Calculated properties

Task: estimate the r2SCAN+rVV10 result for Bi_3/4H-SiC(0001) with each topmost Si atom capped by one H (unreacted with the surface) (remark: this method missed its lab check).
Answer: energy of the heaped or upright form less the flat-lying form 0.10 eV

Task: estimate the r²SCAN result for the Σ3 (111)[1-10] symmetric tilt CSL boundary in CsCl-type NiAl with Al substituted by Ta (most favorable segregation site, 1 solute per 0.57 nm²).
Answer: shortest Ta-Ni distance from the solute 2.60 Å, shortest Ta-Al distance from the solute 2.97 Å, Bader charge of the Ta solute 1.24 e and Voronoi volume of the Ta solute 14.2 Å³

Q: What does PBE0-D3(BJ)/SMD//B3LYP-D4 give for the aqueous cleavage of the Si-O bond of Si(C(CH3)3)(CH3)2-OSiH3 (a cluster model of a silylated oxide or low-k film) by HF2⁻ (direct mechanism with no adduct intermediate, 3 additional explicit waters, etchant concentration 1 mol/L) (remark: this method missed its lab check; the change with temperature is unreliable)?
A: The log10 of the Eyring rate per bond in s⁻¹ (80 °C, 1 mol/L of etchant) is -4.9.

Q: What does HSE06 on r2SCAN geometries give for an O atom (bonded to 3 Ga at 1.84 to 1.90 Å) in non-crystalline In–Ga–Zn oxide with [In]:[Ga]:[Zn] = 1:2:1 (quenched sample no. 7, free of defects) (remark: such values missed their lab check; a learned potential made the glass)?
A: The quadrupole coupling C_Q of ¹⁷O is 5.43 MHz.